Computed values

With r2SCAN+D4, we obtain for a substitutional Ag impurity at the Hg site (next to 1 Cl and 1 P) in Hg₂PCl₂ (C2/m, #12) (substituted fraction x = 1/12) (remark: doubtful: it includes the strain energy of another functional's geometry) a substitution energy E_sub of 0.95 eV. With MACE-MPA-0+D3(BJ) (machine-learned potential), we obtain for a substitutional Br impurity at the O site (site 3 of 4) in Zn₃Ta₂O₈ (C2/c, #15) (substituted fraction x = 1/16) a substitution energy E_sub of 3.49 eV. Calculations on a substitutional Zr impurity at the Sc site in ScNi₄As₂ (P4₂/mnm, #136) (substituted fraction x = 1/4) with PBEsol yield a substitution energy E_sub of 0.18 eV. Calculations on a substitutional Pt impurity at the Ni site in Ni₂In₃ (P3̄m1, #164) (substituted fraction x = 1/12) with r2SCAN yield a substitution energy E_sub of -0.83 eV. Calculations on a substitutional Bi impurity at the S site (site 4 of 4) in Cd₄HgS₄Se (P1, #1) (substituted fraction x = 1/12) with AM05 (remark: doubtful: it includes the strain energy of another functional's geometry) yield a substitution energy E_sub of 2.68 eV. With TPSS, we obtain for a substitutional Cd impurity at the Ga site in Mg₅GaSn (P4/mmm, #123) (substituted fraction x = 1/8) (remark: doubtful: it includes the strain energy of another functional's geometry) a substitution energy E_sub of 0.46 eV. With PBEsol, we obtain for a substitutional Bi impurity at the Mg site (next to 2 S and 2 Te) in Mg₃Zn₃S₂Te₄ (P1, #1) (substituted fraction x = 1/9) a substitution energy E_sub of 3.04 eV. Calculations on a substitutional Na impurity at the Rb site in RbAuC₂ (P4/mmm, #123) (substituted fraction x = 1/8) with PET-OMat-S (machine-learned potential) yield a substitution energy E_sub of 0.53 eV. Calculations on W substituting for Mo (8-fold site) in Mo5Ge3C (P63/mcm) (1 in 20) with PBEsol yield a substitution energy E_sub of 0.59 eV. Calculations on a substitutional Ge impurity at the P site (4-fold site) in Ca₂AgZn₂P₃ (P6₃/mmc, #194) (substituted fraction x = 1/18) with r2SCAN+D3(BJ) yield a substitution energy E_sub of 1.22 eV. With HSE06, we obtain for a substitutional Mn impurity at the Nb site in fergusonite lutetium niobate (C2/c, #15) (substituted fraction x = 1/4) (remark: doubtful: two programs disagree under PBEsol) a substitution energy E_sub of 6.54 eV. With r2SCAN, we obtain for a substitutional Ge impurity at the Ga site (site 2 of 2) in GaAl₂P₃ (P3m1, #156) (substituted fraction x = 1/8) a substitution energy E_sub of 1.79 eV. With r2SCAN+SOC, we obtain for a substitutional Hf impurity at the Zr site in ZrV₂Ga₄ (I4/mmm, #139) (substituted fraction x = 1/4) (remark: doubtful: it includes the strain energy of another functional's geometry) a substitution energy E_sub of 0.40 eV. With HSE06, we obtain for a substitutional Mg impurity at the In site (site 1 of 6) in In₆N₃PAs₂ (P3m1, #156) (substituted fraction x = 1/18) a substitution energy E_sub of -0.45 eV. Calculations on a substitutional Sb impurity at the Sn site in PbSnS₂ (P1̄, #2) (substituted fraction x = 1/8) with mBEEF (remark: doubtful: it includes the strain energy of another functional's geometry) yield a substitution energy E_sub of 0.76 eV. Calculations on a substitutional Sr impurity at the Ca site in Ca₆Sn₂NS (Fm3̄m, #225) (substituted fraction x = 1/18) with PET-OMAD-S (machine-learned potential) yield a substitution energy E_sub of 0.31 eV.